First-principles data

We ran r2SCAN on KLiSnN2 (potassium lithium tin nitride) (space group P-4m2) (+1% biaxial strain in the (100) plane, other dimensions held) and found that its average electron effective mass is 0.21 mₑ.
We ran r2SCANh on LuScSi2S7 (space group C2) (at 8 GPa) and found that its theoretical band gap is 2.6 eV.
We ran PBE on Ta5Ge3 (tantalum germanide) (space group I4/mcm) (+1% uniaxial strain along [110], other dimensions held) and found that its average nearest-neighbour interatomic distance is 2.657 Å, its min. Ge–1NN distance is 2.584 Å and its largest Ge–ligand distance in the first coordination shell is 3.025 Å.
We ran LDA on a two-dimensional (2D) nanosheet of HfZrS4 (hafnium zirconium sulfide) and found that its electron affinity is 5.5 eV.